Formula & Symmetry & Case & experiment & Theory & Remark & Result \\
\hline
TaCu & P4/nmm, tetragonal & - & - & DFT (r2SCAN) & - & volume 15.0 Å³/atom \\
Ba$_{3}$Zn$_{2}$Ga & C2/c, monoclinic & (130) surface & - & DFT (PBEsol) & - & surface energy 0.52 J/m2 \\
clinoenstatite (MgSiO$_{3}$) & - & - & density = 3.28 g/cm³ (monoclinic) & DFT (r2SCAN) & - & density 3.21 g/cm³; energy above competing phases -7 meV/atom; cohesive energy 6.05 eV/atom \\
NaBaSn & Imm2, orthorhombic & - & - & HSE06 with spin-orbit coupling & - & excess of the least direct gap over the band gap by HSE06 with spin-orbit coupling 0.20 eV; narrowing of HSE06's band gap by spin-orbit coupling 0.09 eV \\
Ga$_{2}$Te$_{5}$ & I4/m, tetragonal & - & - & r²SCAN+rVV10 & - & volume 31.4 Å³/atom \\
G-phase Zr$_{6}$Co$_{7}$Al$_{16}$ & - & - & - & DFT (r2SCAN) & - & density 5.34 g/cm³; energy above competing phases 4 meV/atom; cohesive energy 4.87 eV/atom; states at Fermi level 0.46 per eV per atom \\
HfSi$_{2}$O$_{6}$ & C2/c, monoclinic & neutral missing oxygen atom, O-rich growth conditions & - & DFT (r2SCAN) & - & formation energy 5.78 eV \\
Fe$_{4}$Ni$_{3}$ & P$\bar{1}$, triclinic & (221) surface & - & RPBE & - & adsorption energy of H by RPBE -0.54 eV; adsorption energy of CH3 by RPBE 0.61 eV; adsorption energy of H less that of CH3 by RPBE -1.15 eV \\
Zn$_{16}$CrW$_{7}$O$_{32}$ & C2, monoclinic & - & - & r²SCAN+U & - & calculated band gap 0.00 eV \\
NaScTiO$_{4}$ & Pmc2$_{1}$, orthorhombic & - & - & DD-r²SCANH & - & excess of the least direct gap over the band gap by DD-r2SCANH 0.02 eV \\
TlCr$_{3}$S$_{5}$ & C2/m, monoclinic & (20$\bar{1}$) surface & - & band alignment (HSE06, as a correction to r²SCAN+rVV10) & about 0.4 eV more on a face of like energy & limiting barrier from CdTe by HSE06 -0.41 eV \\
Mg$_{2}$ZnAs$_{2}$ & P3m1, trigonal & - & - & an optimally tuned hybrid with spin-orbit coupling & - & calculated band gap 1.18 eV \\